First-principles data

- cubic GaAs, arsenic-site fluorine (F(As)), neutral, F relaxed off the site, like an interstitial beside a vacancy, 1e20 defects/cm³: PBEsol (partly with r²SCAN force constants) + T-matrix and Boltzmann transport (remark: the same calculation in r2SCAN missed its lab check) average phonon-defect relaxation rate 1/τ at 0.5 THz, mass mismatch only 0.0084 ns⁻¹, average phonon-defect relaxation rate 1/τ at 1 THz, mass mismatch only 0.15 ns⁻¹, average phonon-defect relaxation rate 1/τ at 1.5 THz, mass mismatch only 1.0 ns⁻¹, average phonon-defect relaxation rate 1/τ at 2 THz, mass mismatch only 5.2 ns⁻¹, average phonon-defect relaxation rate 1/τ at 3 THz, mass mismatch only 21 ns⁻¹, average phonon-defect relaxation rate 1/τ at 4 THz, mass mismatch only 5.9 ns⁻¹
- monoclinic HfO2, hafnium-site calcium (Ca(Hf)), charge -2, no free-carrier scattering, 1e20 defects/cm³: HSE06 (partly with r²SCAN force constants) + T-matrix and Boltzmann transport (remark: the same calculation in r2SCAN missed its lab check on dopants that give free carriers; the host's anharmonic force constants fit less well than usual) average phonon-defect relaxation rate 1/τ at 1.5 THz, mass mismatch only 0.61 ns⁻¹, average phonon-defect relaxation rate 1/τ at 2 THz, mass mismatch only 1.9 ns⁻¹, average phonon-defect relaxation rate 1/τ at 3 THz, mass mismatch only 11 ns⁻¹, average phonon-defect relaxation rate 1/τ at 4 THz, mass mismatch only 36 ns⁻¹, average phonon-defect relaxation rate 1/τ at 6 THz, mass mismatch only 49 ns⁻¹, average phonon-defect relaxation rate 1/τ at 8 THz, mass mismatch only 23 ns⁻¹
- c-BN, boron-site chromium (Cr(B)), charge +1, 2 unpaired electrons, no free-carrier scattering, 1e20 defects/cm³: PBEsol (partly with r²SCAN force constants) + T-matrix and Boltzmann transport (remark: the same calculation in r2SCAN missed its lab check on dopants that give free carriers; leaves out scattering by the defect's spin or reorientation; from a small supercell, whose images affect the defect strongly) average phonon-defect relaxation rate 1/τ at 3 THz, mass mismatch only 0.30 ns⁻¹, average phonon-defect relaxation rate 1/τ at 4 THz, mass mismatch only 1.1 ns⁻¹, average phonon-defect relaxation rate 1/τ at 6 THz, mass mismatch only 9.9 ns⁻¹, average phonon-defect relaxation rate 1/τ at 8 THz, mass mismatch only 87 ns⁻¹, average phonon-defect relaxation rate 1/τ at 12 THz, mass mismatch only 160 ns⁻¹, average phonon-defect relaxation rate 1/τ at 16 THz, mass mismatch only 72 ns⁻¹
- zinc-blende AlP [F-43m], Cl on P's site, charge +2, no free-carrier scattering, 1e20 defects/cm³: PBEsol (partly with r²SCAN force constants) + T-matrix and Boltzmann transport (remark: the same calculation in r2SCAN missed its lab check on dopants that give free carriers) average phonon-defect relaxation rate 1/τ at 1 THz, mass mismatch only 0.0012 ns⁻¹, average phonon-defect relaxation rate 1/τ at 1.5 THz, mass mismatch only 0.0067 ns⁻¹, average phonon-defect relaxation rate 1/τ at 2 THz, mass mismatch only 0.026 ns⁻¹, average phonon-defect relaxation rate 1/τ at 3 THz, mass mismatch only 0.31 ns⁻¹, average phonon-defect relaxation rate 1/τ at 4 THz, mass mismatch only 1.1 ns⁻¹, average phonon-defect relaxation rate 1/τ at 6 THz, mass mismatch only 0.90 ns⁻¹
- zincblende Ge0.5Si0.5, silicon-site erbium (Er(Si)), ordered model, charge -1, Er relaxed off the site, no free-carrier scattering, 1e20 defects/cm³: r²SCAN + T-matrix and Boltzmann transport (remark: this method missed its lab check on dopants that give free carriers; the real, disordered material conducts heat much less well; rough, as an atom is too loosely held to be harmonic) average phonon-defect relaxation rate 1/τ at 0.5 THz, mass mismatch only 0.038 ns⁻¹, average phonon-defect relaxation rate 1/τ at 1 THz, mass mismatch only 0.80 ns⁻¹, average phonon-defect relaxation rate 1/τ at 1.5 THz, mass mismatch only 7.6 ns⁻¹, average phonon-defect relaxation rate 1/τ at 2 THz, mass mismatch only 92 ns⁻¹, average phonon-defect relaxation rate 1/τ at 3 THz, mass mismatch only 56 ns⁻¹, average phonon-defect relaxation rate 1/τ at 4 THz, mass mismatch only 34 ns⁻¹
- monoclinic Ga2O3, gallium-site tantalum (Ta(Ga)), octahedral Ga site, charge +2, no free-carrier scattering, 1e20 defects/cm³: r²SCAN + T-matrix and Boltzmann transport (remark: this method missed its lab check on dopants that give free carriers) average phonon-defect relaxation rate 1/τ at 1.5 THz, mass mismatch only 1.6 ns⁻¹, average phonon-defect relaxation rate 1/τ at 2 THz, mass mismatch only 8.9 ns⁻¹, average phonon-defect relaxation rate 1/τ at 3 THz, mass mismatch only 79 ns⁻¹, average phonon-defect relaxation rate 1/τ at 4 THz, mass mismatch only 53 ns⁻¹, average phonon-defect relaxation rate 1/τ at 6 THz, mass mismatch only 26 ns⁻¹
- rhombohedral ZnInGaO4 [R3m, no. 160], gallium-site niobium (Nb(Ga)), ordered model, charge +2, no free-carrier scattering, 1e20 defects/cm³: r²SCAN + T-matrix and Boltzmann transport (remark: this method missed its lab check on dopants that give free carriers; the real, disordered material conducts heat much less well) average phonon-defect relaxation rate 1/τ at 0.5 THz, mass mismatch only 0.00063 ns⁻¹, average phonon-defect relaxation rate 1/τ at 1 THz, mass mismatch only 0.010 ns⁻¹, average phonon-defect relaxation rate 1/τ at 1.5 THz, mass mismatch only 0.056 ns⁻¹, average phonon-defect relaxation rate 1/τ at 2 THz, mass mismatch only 0.18 ns⁻¹, average phonon-defect relaxation rate 1/τ at 3 THz, mass mismatch only 0.39 ns⁻¹, average phonon-defect relaxation rate 1/τ at 4 THz, mass mismatch only 3.7 ns⁻¹
- 3C-SiC [F-43m, no. 216], silicon-site strontium (Sr(Si)), charge +2, 2 unpaired electrons, no free-carrier scattering, 1e20 defects/cm³: HSE06 (partly with r²SCAN force constants) + T-matrix and Boltzmann transport (remark: the same calculation in r2SCAN missed its lab check on dopants that give free carriers; leaves out scattering by the defect's spin or reorientation; from a small supercell, whose images affect the defect strongly) average phonon-defect relaxation rate 1/τ at 2 THz, mass mismatch only 0.35 ns⁻¹, average phonon-defect relaxation rate 1/τ at 3 THz, mass mismatch only 2.4 ns⁻¹, average phonon-defect relaxation rate 1/τ at 4 THz, mass mismatch only 13 ns⁻¹, average phonon-defect relaxation rate 1/τ at 6 THz, mass mismatch only 250 ns⁻¹, average phonon-defect relaxation rate 1/τ at 8 THz, mass mismatch only 100 ns⁻¹, average phonon-defect relaxation rate 1/τ at 12 THz, mass mismatch only 55 ns⁻¹
- rocksalt MgO, magnesium-site indium (In(Mg)), charge +1, no free-carrier scattering, 1e20 defects/cm³: r²SCAN + T-matrix and Boltzmann transport (remark: this method missed its lab check on dopants that give free carriers) average phonon-defect relaxation rate 1/τ at 2 THz, mass mismatch only 2.0 ns⁻¹, average phonon-defect relaxation rate 1/τ at 3 THz, mass mismatch only 24 ns⁻¹, average phonon-defect relaxation rate 1/τ at 4 THz, mass mismatch only 320 ns⁻¹, average phonon-defect relaxation rate 1/τ at 6 THz, mass mismatch only 74 ns⁻¹, average phonon-defect relaxation rate 1/τ at 8 THz, mass mismatch only 29 ns⁻¹, average phonon-defect relaxation rate 1/τ at 12 THz, mass mismatch only 21 ns⁻¹
- wurtzite AlN [P63mc], La on Al's site, neutral, 1e20 defects/cm³: PBEsol (partly with r²SCAN force constants) + T-matrix and Boltzmann transport (remark: the same calculation in r2SCAN missed its lab check; from a small supercell, whose images affect the defect strongly) average phonon-defect relaxation rate 1/τ at 2 THz, mass mismatch only 3.7 ns⁻¹, average phonon-defect relaxation rate 1/τ at 3 THz, mass mismatch only 45 ns⁻¹, average phonon-defect relaxation rate 1/τ at 4 THz, mass mismatch only 380 ns⁻¹, average phonon-defect relaxation rate 1/τ at 6 THz, mass mismatch only 91 ns⁻¹, average phonon-defect relaxation rate 1/τ at 8 THz, mass mismatch only 65 ns⁻¹, average phonon-defect relaxation rate 1/τ at 12 THz, mass mismatch only 68 ns⁻¹
- cubic InAs [F-43m, no. 216], indium-site iron (Fe(In)), neutral, 5 unpaired electrons, 1e20 defects/cm³: PBEsol (partly with r²SCAN force constants) + T-matrix and Boltzmann transport (remark: the same calculation in r2SCAN missed its lab check; leaves out scattering by the defect's spin or reorientation; the host's gap nearly or wholly closes in this functional) average phonon-defect relaxation rate 1/τ at 0.5 THz, mass mismatch only 0.020 ns⁻¹, average phonon-defect relaxation rate 1/τ at 1 THz, mass mismatch only 0.52 ns⁻¹, average phonon-defect relaxation rate 1/τ at 1.5 THz, mass mismatch only 9.7 ns⁻¹, average phonon-defect relaxation rate 1/τ at 2 THz, mass mismatch only 20 ns⁻¹
- alpha-Al2O3 [R-3c], C on O's site, charge -1, 1 unpaired electron, no free-carrier scattering, 1e20 defects/cm³: r²SCAN + T-matrix and Boltzmann transport (remark: this method missed its lab check on dopants that give free carriers; leaves out scattering by the defect's spin or reorientation) average phonon-defect relaxation rate 1/τ at 2 THz, mass mismatch only 0.0015 ns⁻¹, average phonon-defect relaxation rate 1/τ at 3 THz, mass mismatch only 0.0073 ns⁻¹, average phonon-defect relaxation rate 1/τ at 4 THz, mass mismatch only 0.023 ns⁻¹, average phonon-defect relaxation rate 1/τ at 6 THz, mass mismatch only 0.11 ns⁻¹, average phonon-defect relaxation rate 1/τ at 8 THz, mass mismatch only 0.27 ns⁻¹, average phonon-defect relaxation rate 1/τ at 12 THz, mass mismatch only 5.4 ns⁻¹
- zinc-blende GaP [F-43m], As on Ga's site, neutral, 1e20 defects/cm³: r²SCAN + T-matrix and Boltzmann transport (remark: this method missed its lab check) average phonon-defect relaxation rate 1/τ at 0.5 THz, mass mismatch only 5.1e-05 ns⁻¹, average phonon-defect relaxation rate 1/τ at 1 THz, mass mismatch only 0.00094 ns⁻¹, average phonon-defect relaxation rate 1/τ at 1.5 THz, mass mismatch only 0.0061 ns⁻¹, average phonon-defect relaxation rate 1/τ at 2 THz, mass mismatch only 0.031 ns⁻¹, average phonon-defect relaxation rate 1/τ at 3 THz, mass mismatch only 0.54 ns⁻¹
- hexagonal GaN, gallium-site yttrium (Y(Ga)), neutral, 1e20 defects/cm³: PBEsol (partly with r²SCAN force constants) + T-matrix and Boltzmann transport (remark: the same calculation in r2SCAN missed its lab check; from a small supercell, whose images affect the defect strongly) average phonon-defect relaxation rate 1/τ at 1 THz, mass mismatch only 0.0038 ns⁻¹, average phonon-defect relaxation rate 1/τ at 1.5 THz, mass mismatch only 0.021 ns⁻¹, average phonon-defect relaxation rate 1/τ at 2 THz, mass mismatch only 0.073 ns⁻¹, average phonon-defect relaxation rate 1/τ at 3 THz, mass mismatch only 0.56 ns⁻¹, average phonon-defect relaxation rate 1/τ at 4 THz, mass mismatch only 4.6 ns⁻¹, average phonon-defect relaxation rate 1/τ at 6 THz, mass mismatch only 6.4 ns⁻¹
- AlSb [F-43m], B on Al's site, neutral, 1e20 defects/cm³: HSE06 (partly with r²SCAN force constants) + T-matrix and Boltzmann transport (remark: the same calculation in r2SCAN missed its lab check) average phonon-defect relaxation rate 1/τ at 0.5 THz, mass mismatch only 0.0011 ns⁻¹, average phonon-defect relaxation rate 1/τ at 1 THz, mass mismatch only 0.021 ns⁻¹, average phonon-defect relaxation rate 1/τ at 1.5 THz, mass mismatch only 0.17 ns⁻¹, average phonon-defect relaxation rate 1/τ at 2 THz, mass mismatch only 0.99 ns⁻¹, average phonon-defect relaxation rate 1/τ at 3 THz, mass mismatch only 1.8 ns⁻¹
- diamond cubic Si [Fd-3m, no. 227], substitutional rhodium impurity (Rh(Si)), charge +1, no free-carrier scattering, 1e20 defects/cm³: r²SCAN + T-matrix and Boltzmann transport (remark: this method missed its lab check on dopants that give free carriers) average phonon-defect relaxation rate 1/τ at 1 THz, mass mismatch only 0.22 ns⁻¹, average phonon-defect relaxation rate 1/τ at 1.5 THz, mass mismatch only 1.4 ns⁻¹, average phonon-defect relaxation rate 1/τ at 2 THz, mass mismatch only 7.0 ns⁻¹, average phonon-defect relaxation rate 1/τ at 3 THz, mass mismatch only 210 ns⁻¹, average phonon-defect relaxation rate 1/τ at 4 THz, mass mismatch only 93 ns⁻¹, average phonon-defect relaxation rate 1/τ at 6 THz, mass mismatch only 55 ns⁻¹
- zinc-blende BAs, Cu on B's site, charge -2, no free-carrier scattering, 1e20 defects/cm³: PBEsol (partly with r²SCAN force constants) + T-matrix and Boltzmann transport (remark: the same calculation in r2SCAN missed its lab check on dopants that give free carriers) average phonon-defect relaxation rate 1/τ at 1.5 THz, mass mismatch only 0.14 ns⁻¹, average phonon-defect relaxation rate 1/τ at 2 THz, mass mismatch only 0.51 ns⁻¹, average phonon-defect relaxation rate 1/τ at 3 THz, mass mismatch only 4.6 ns⁻¹, average phonon-defect relaxation rate 1/τ at 4 THz, mass mismatch only 31 ns⁻¹, average phonon-defect relaxation rate 1/τ at 6 THz, mass mismatch only 16 ns⁻¹, average phonon-defect relaxation rate 1/τ at 8 THz, mass mismatch only 8.1 ns⁻¹
- zincblende BP, phosphorus-site germanium (Ge(P)), charge -1, no free-carrier scattering, 1e20 defects/cm³: r²SCAN + T-matrix and Boltzmann transport (remark: this method missed its lab check on dopants that give free carriers) average phonon-defect relaxation rate 1/τ at 1.5 THz, mass mismatch only 0.067 ns⁻¹, average phonon-defect relaxation rate 1/τ at 2 THz, mass mismatch only 0.23 ns⁻¹, average phonon-defect relaxation rate 1/τ at 3 THz, mass mismatch only 1.5 ns⁻¹, average phonon-defect relaxation rate 1/τ at 4 THz, mass mismatch only 7.4 ns⁻¹, average phonon-defect relaxation rate 1/τ at 6 THz, mass mismatch only 150 ns⁻¹, average phonon-defect relaxation rate 1/τ at 8 THz, mass mismatch only 84 ns⁻¹
- wurtzite ZnO [P63mc], Ti on Zn's site, charge +2, no free-carrier scattering, 1e20 defects/cm³: HSE06 (partly with r²SCAN force constants) + T-matrix and Boltzmann transport (remark: the same calculation in r2SCAN missed its lab check on dopants that give free carriers; the longest shear waves are probably too slow) average phonon-defect relaxation rate 1/τ at 0.5 THz, mass mismatch only 0.00077 ns⁻¹, average phonon-defect relaxation rate 1/τ at 1 THz, mass mismatch only 0.012 ns⁻¹
- zinc-blende InP [F-43m], Ge on In's site, charge +1, no free-carrier scattering, 1e20 defects/cm³: r²SCAN + T-matrix and Boltzmann transport (remark: this method missed its lab check on dopants that give free carriers) average phonon-defect relaxation rate 1/τ at 0.5 THz, mass mismatch only 0.0069 ns⁻¹, average phonon-defect relaxation rate 1/τ at 1 THz, mass mismatch only 0.14 ns⁻¹, average phonon-defect relaxation rate 1/τ at 1.5 THz, mass mismatch only 1.2 ns⁻¹, average phonon-defect relaxation rate 1/τ at 2 THz, mass mismatch only 8.9 ns⁻¹, average phonon-defect relaxation rate 1/τ at 3 THz, mass mismatch only 39 ns⁻¹
- cubic ZnSe, zinc-site magnesium (Mg(Zn)), neutral, 1e20 defects/cm³: HSE06 (partly with r²SCAN force constants) + T-matrix and Boltzmann transport (remark: the same calculation in r2SCAN missed its lab check) average phonon-defect relaxation rate 1/τ at 0.5 THz, mass mismatch only 0.0072 ns⁻¹, average phonon-defect relaxation rate 1/τ at 1 THz, mass mismatch only 0.14 ns⁻¹, average phonon-defect relaxation rate 1/τ at 1.5 THz, mass mismatch only 1.1 ns⁻¹, average phonon-defect relaxation rate 1/τ at 2 THz, mass mismatch only 6.7 ns⁻¹, average phonon-defect relaxation rate 1/τ at 3 THz, mass mismatch only 41 ns⁻¹
- C [Fd-3m], B on C's site, charge -1, no free-carrier scattering, 1e20 defects/cm³: PBEsol (partly with r²SCAN force constants) + T-matrix and Boltzmann transport (remark: the same calculation in r2SCAN missed its lab check on dopants that give free carriers) average phonon-defect relaxation rate 1/τ at 4 THz, mass mismatch only 0.00045 ns⁻¹, average phonon-defect relaxation rate 1/τ at 6 THz, mass mismatch only 0.0023 ns⁻¹, average phonon-defect relaxation rate 1/τ at 8 THz, mass mismatch only 0.0079 ns⁻¹, average phonon-defect relaxation rate 1/τ at 12 THz, mass mismatch only 0.048 ns⁻¹, average phonon-defect relaxation rate 1/τ at 16 THz, mass mismatch only 0.25 ns⁻¹, average phonon-defect relaxation rate 1/τ at 24 THz, mass mismatch only 0.94 ns⁻¹
- zincblende AlAs [F-43m, no. 216], arsenic-site fluorine (F(As)), charge +2, F relaxed off the site, no free-carrier scattering, 1e20 defects/cm³: HSE06 (partly with r²SCAN force constants) + T-matrix and Boltzmann transport (remark: the same calculation in r2SCAN missed its lab check on dopants that give free carriers) average phonon-defect relaxation rate 1/τ at 0.5 THz, mass mismatch only 0.0086 ns⁻¹, average phonon-defect relaxation rate 1/τ at 1 THz, mass mismatch only 0.14 ns⁻¹, average phonon-defect relaxation rate 1/τ at 1.5 THz, mass mismatch only 0.74 ns⁻¹, average phonon-defect relaxation rate 1/τ at 2 THz, mass mismatch only 2.6 ns⁻¹, average phonon-defect relaxation rate 1/τ at 3 THz, mass mismatch only 19 ns⁻¹, average phonon-defect relaxation rate 1/τ at 4 THz, mass mismatch only 56 ns⁻¹
- beta-Si3N4 [P63/m], V on Si's site, charge -1, 2 unpaired electrons, no free-carrier scattering, 1e20 defects/cm³: HSE06 (partly with r²SCAN force constants) + T-matrix and Boltzmann transport (remark: the same calculation in r2SCAN missed its lab check on dopants that give free carriers; leaves out scattering by the defect's spin or reorientation; this method makes the pure crystal's conductivity far too high) average phonon-defect relaxation rate 1/τ at 2 THz, mass mismatch only 0.091 ns⁻¹, average phonon-defect relaxation rate 1/τ at 3 THz, mass mismatch only 0.68 ns⁻¹, average phonon-defect relaxation rate 1/τ at 4 THz, mass mismatch only 1.9 ns⁻¹, average phonon-defect relaxation rate 1/τ at 6 THz, mass mismatch only 18 ns⁻¹, average phonon-defect relaxation rate 1/τ at 8 THz, mass mismatch only 34 ns⁻¹, average phonon-defect relaxation rate 1/τ at 12 THz, mass mismatch only 28 ns⁻¹
- bixbyite In2O3 [Ia-3], Sn on In's site, S6-symmetric In site, charge +1, no free-carrier scattering, 1e20 defects/cm³: HSE06 (partly with r²SCAN force constants) + T-matrix and Boltzmann transport (remark: the same calculation in r2SCAN missed its lab check on dopants that give free carriers) average phonon-defect relaxation rate 1/τ at 0.5 THz, mass mismatch only 1.7e-05 ns⁻¹, average phonon-defect relaxation rate 1/τ at 1 THz, mass mismatch only 0.00028 ns⁻¹, average phonon-defect relaxation rate 1/τ at 1.5 THz, mass mismatch only 0.0016 ns⁻¹, average phonon-defect relaxation rate 1/τ at 2 THz, mass mismatch only 0.0062 ns⁻¹, average phonon-defect relaxation rate 1/τ at 3 THz, mass mismatch only 0.11 ns⁻¹, average phonon-defect relaxation rate 1/τ at 4 THz, mass mismatch only 0.11 ns⁻¹
- rutile SnO2 [P42/mnm], Zn on Sn's site, charge -2, no free-carrier scattering, 1e20 defects/cm³: HSE06 (partly with r²SCAN force constants) + T-matrix and Boltzmann transport (remark: the same calculation in r2SCAN missed its lab check on dopants that give free carriers; the change in the bonds probably reaches beyond the atoms calculated) average phonon-defect relaxation rate 1/τ at 1.5 THz, mass mismatch only 0.15 ns⁻¹, average phonon-defect relaxation rate 1/τ at 2 THz, mass mismatch only 0.53 ns⁻¹, average phonon-defect relaxation rate 1/τ at 3 THz, mass mismatch only 3.5 ns⁻¹, average phonon-defect relaxation rate 1/τ at 4 THz, mass mismatch only 19 ns⁻¹, average phonon-defect relaxation rate 1/τ at 6 THz, mass mismatch only 34 ns⁻¹, average phonon-defect relaxation rate 1/τ at 8 THz, mass mismatch only 25 ns⁻¹